Q: What does r²SCAN+rVV10 give for hexagonal InGaO3 in P63/mmc?
A: The density-of-states mass of the electrons is 0.23 mₑ, the electron mass in the lightest direction is 0.22 mₑ, the electron mass in the heaviest direction is 0.23 mₑ, the electrons' distance to the next band at their edge is 2.38 eV, the density-of-states mass of the holes is 7.75 mₑ and the hole mass in the lightest direction is 1.50 mₑ.

Task: estimate the r²SCAN+rVV10 result for BiCdCl6Li in P312.
Answer: density-of-states mass of the electrons 0.88 mₑ, electron mass in the lightest direction 0.42 mₑ, electron mass in the heaviest direction 0.66 mₑ, electrons' distance to the next band at their edge 1.12 eV, density-of-states mass of the holes 6.64 mₑ and hole mass in the lightest direction 1.16 mₑ

Task: estimate the r²SCAN+rVV10 result for F4InLi in Pbcn.
Answer: density-of-states mass of the electrons 0.58 mₑ, electron mass in the lightest direction 0.57 mₑ, electron mass in the heaviest direction 0.60 mₑ, electrons' distance to the next band at their edge 0.99 eV, density-of-states mass of the holes 10.72 mₑ and hole mass in the lightest direction 4.15 mₑ

Task: estimate the r²SCAN+rVV10 result for Na2SnCl6 in R-3.
Answer: density-of-states mass of the electrons 1.25 mₑ, electron mass in the lightest direction 1.12 mₑ, electron mass in the heaviest direction 1.65 mₑ, electrons' distance to the next band at their edge 3.55 eV, density-of-states mass of the holes 8.42 mₑ and hole mass in the lightest direction 2.15 mₑ

Q: What does DFT (r2SCAN) give for O8ThW2 in I-4?
A: The density-of-states mass of the electrons is 2.04 mₑ, the electron mass in the lightest direction is 2.30 mₑ, the electron mass in the heaviest direction is 2.31 mₑ, the electrons' distance to the next band at their edge is 0.41 eV, the density-of-states mass of the holes is 9.72 mₑ and the hole mass in the lightest direction is 4.48 mₑ.

Task: estimate the DFT (r2SCAN) result for ClInO in Pmmn.
Answer: density-of-states mass of the electrons 0.37 mₑ, electron mass in the lightest direction 0.31 mₑ, electron mass in the heaviest direction 0.48 mₑ, electrons' distance to the next band at their edge 2.67 eV, density-of-states mass of the holes 7.45 mₑ and hole mass in the lightest direction 0.76 mₑ

Task: estimate the r²SCAN+rVV10 result for Cu2Pb3S8Si2 in C2.
Answer: density-of-states mass of the electrons 1.08 mₑ, electron mass in the lightest direction 0.51 mₑ, electron mass in the heaviest direction 1.36 mₑ, electrons' distance to the next band at their edge 0.71 eV, density-of-states mass of the holes 5.00 mₑ and hole mass in the lightest direction 1.43 mₑ

Task: estimate the r²SCAN+rVV10 result for BiCdClO2 in P21/m.
Answer: density-of-states mass of the electrons 0.72 mₑ, electron mass in the lightest direction 0.46 mₑ, electron mass in the heaviest direction 0.96 mₑ, electrons' distance to the next band at their edge 0.96 eV, density-of-states mass of the holes 3.66 mₑ and hole mass in the lightest direction 1.77 mₑ

Task: estimate the r²SCAN+rVV10 result for PbHg(BO3)2 in R-3.
Answer: density-of-states mass of the electrons 0.40 mₑ, electron mass in the lightest direction 0.32 mₑ, electron mass in the heaviest direction 0.67 mₑ, electrons' distance to the next band at their edge 3.47 eV, density-of-states mass of the holes 4.50 mₑ and hole mass in the lightest direction 1.40 mₑ

Q: What does r²SCAN+rVV10 give for AlAsO4 in Cmmm?
A: The density-of-states mass of the electrons is 0.35 mₑ, the electron mass in the lightest direction is 0.28 mₑ, the electron mass in the heaviest direction is 0.56 mₑ, the electrons' distance to the next band at their edge is 3.58 eV, the density-of-states mass of the holes is 1.33 mₑ and the hole mass in the lightest direction is 1.04 mₑ.

Task: estimate the r²SCAN+rVV10 result for F6InSc in P2/c.
Answer: density-of-states mass of the electrons 0.67 mₑ, electron mass in the lightest direction 0.64 mₑ, electron mass in the heaviest direction 0.71 mₑ, electrons' distance to the next band at their edge 1.16 eV, density-of-states mass of the holes 11.82 mₑ and hole mass in the lightest direction 8.49 mₑ